Simulation summary

rev-vdW-DF2 run on the reaction AlH(CH3)2Cl* → AlH(CH3)2* + Cl* on Al-terminated Al3Ta(110) finished: length of the breaking Al-Cl bond in the transition state = 2.72 Å, TS imaginary mode frequency with a frozen slab (absolute value) = 62 cm⁻¹, net Bader charge of the adsorbate at the transition state = -1.13 e, ZPE difference between transition state and initial state = -0.02 eV